Computed values

With r²SCAN+rVV10, with independent particles, we obtain for Se1 Sn3 Te2 [P-3m1] a film's extinction coefficient k at 248 nm of 1.99 and a film's refractive index n at 248 nm of 0.67.
Calculations on Ir1 La2 O6 [P4_2/mnm] with r²SCAN with the gap of HSE06, with independent particles yield a film's extinction coefficient k at 248 nm of 0.14 and a film's refractive index n at 248 nm of 1.90.
Calculations on La1 Mn2 O8 Sr3 [Amm2] with r²SCAN, with independent particles yield a film's extinction coefficient k at 248 nm of 0.87 and a film's refractive index n at 248 nm of 2.22.
Calculations on zircon-type gadolinium vanadate with r²SCAN with the gap of HSE06, with independent particles yield a film's extinction coefficient k at 248 nm of 0.11 and a film's refractive index n at 248 nm of 2.75.
Calculations on Pr1 Sb1 Te1 [P4/nmm] with r²SCAN+rVV10, with independent particles yield a film's extinction coefficient k at 248 nm of 2.74 and a film's refractive index n at 248 nm of 2.34.
Calculations on Na1 O12 Ru2 V3 [P-1] with r²SCAN+U with the gap of HSE06, with independent particles yield a film's extinction coefficient k at 248 nm of 1.07 and a film's refractive index n at 248 nm of 2.21.
Calculations on Al8 Co5 [I-43m] with r²SCAN, with independent particles yield a film's extinction coefficient k at 248 nm of 3.04 and a film's refractive index n at 248 nm of 2.67.
Calculations on Bi1 Se2 Y1 [R-3m] with r²SCAN+rVV10, with independent particles yield a film's extinction coefficient k at 248 nm of 1.32 and a film's refractive index n at 248 nm of 1.75.
With r²SCAN+rVV10, with independent particles, we obtain for Bi1 Ca1 Tl2 [P4/mmm] a film's extinction coefficient k at 248 nm of 2.16 and a film's refractive index n at 248 nm of 1.30.
Calculations on LiSr3Tl [Pmmn] with r²SCAN, with independent particles yield a film's extinction coefficient k at 248 nm of 1.27 and a film's refractive index n at 248 nm of 1.04.
With r²SCAN with the gap of HSE06, with independent particles, we obtain for Gd2ZrO5 [Cmcm] a film's extinction coefficient k at 248 nm of 0.00 and a film's refractive index n at 248 nm of 2.17.
With r²SCAN+U with the gap of HSE06, with independent particles, we obtain for ε-iron oxyhydroxide a film's extinction coefficient k at 248 nm of 1.00 and a film's refractive index n at 248 nm of 2.57.